Calculated properties

[PBE+D3(BJ)] CuTe2Cl in P21/c, ultrathin sheet, 2 layers: electron affinity = 4.43 eV
[DFT-PBEsol] GeTiO4 in Cmmm: computed widest gap near the Fermi level = 1.134 eV, computed gap between filled and empty levels = 1.134 eV
[rev-vdW-DF2] ordered W0.5Mo0.5Te2 in P-6m2, point defect I_Te (next to 3 Mo), 1 in 16: substitution energy = 0.63 eV
[PET-OMat-S (machine-learned potential)] MoRb4Se2S2 in Cmm2: transverse speed of sound in a polycrystal = 1.348 km/s, elastic Debye temperature = 134.8 K
[PBEsol+D3(BJ)] ordered Sn0.5Si0.5O2 in Pmn21, (100) surface plane, 5.9 Å film: ionization potential = 7.54 eV
[DFT-PBEsol] yuanjiangite (SnAu), (10-10) surface plane, 7.5 Å film: mean distance to the nearest neighbour = 2.777 Å, distance between the film's outermost nuclei = 5.789 Å, shortest distance between two atoms = 2.768 Å
[PBE+D3(BJ)] ilmenite magnesium metastannate, (0001) surface plane, 9.4 Å film: electron affinity = 3.05 eV
[DFT-PBEsol] ordered Ta0.5Nb0.5P in Pmm2, (010) surface plane, 11.6 Å film: work function = 4.76 eV